| compound | symmetry | theory | weighted surface energy ⟨γ⟩ from the Wulff construction (slabs optimised with an ML potential, not with DFT) [J/m^2] | percentage area of the dominant form in the equilibrium habit, from slabs optimised with a machine-learned interatomic potential and not DFT [%] | equilibrium crystal shape (ECS) flatness (slabs relaxed by ML potential, not DFT) | Wulff shape elongation (MLIP-relaxed slabs, no DFT relaxation) | Wulff particle sphericity Ψ (surface slabs relaxed by a machine-learning force field, not DFT) |
|---|---|---|---|---|---|---|---|
| InCuSe2 | C2/c | a learned potential, on slabs that it relaxed and DFT didn't | 0.31 | 55 | 2.51 | 1.03 | 0.78 |